ordered In0.25Sc0.375Al0.375N (space group Cm, no. 8) by SevenNet-0 (machine-learned potential) → B_0 155 GPa
ordered In0.5Ga0.5P0.5As0.5 (space group Cm, no. 8) by PBEsol → enthalpy of formation -0.3 eV atom⁻¹
TlCuNiO2 (space group Pnma, no. 62) by PBE+U → atomic volume 16 Å^3/atom
ordered Hf0.5Zr0.5GeO4 (space group P2, no. 3), +1% equibiaxial strain in (100) by PBE → E(ε) − E(0) 1.496 meV atom⁻¹, average of the two in-plane principal stresses (tension taken as positive) 1.853 GPa